Simulation summary

When Lu2O3 (Ia-3) is measured, the density is 9.41 g/cm³. Within PBE, monoclinic Lu2O3 (space group No. 12) is found to have a density ρ of 10.01 g/cm³, a formation energy with respect to competing phases of 56 meV atom⁻¹ and an E_coh per atom of 7.01 eV/atom.
Yb6Ni3Al7O24 (space group I-43d) was studied in r²SCAN+U (remark: the magnetic order is undecided), where its highest magnetic moment on any atom equals 1.90 Bohr magnetons, its magnetisation μ_0M equals 0.00 T and its energy by which FM order is favored over the best competing order equals -14 meV per magnetic atom.
RbCuTe (space group No. 194) was studied in PBE, where its density ρ equals 4.79 g/cm³ and its E_coh per atom equals 2.81 eV/atom.
Within r²SCAN, Ca3MgNi6B2 (space group R-3m) is found to have a magnetization M of 0.00 μB per atom.
Cs2Si2S5 (space group I-42m) was studied in r²SCAN+rVV10, where its ΔH_f equals -1.18 eV/atom.
Rb2Te (space group P6222) was studied in r²SCAN+rVV10, where its ΔH_f equals -1.08 eV/atom.
KCoCl3 (space group No. 15) was studied in r²SCAN+rVV10, where its atomic volume equals 27.1 A^3/atom.
TaBS4 (space group No. 141) was studied in rev-vdW-DF2, where its calculated E_g equals 0.79 eV.